DFT results

- NaHSe (space group P21/m): r2SCAN+D3(BJ) static dielectric constant ε$_{0}$ 7.3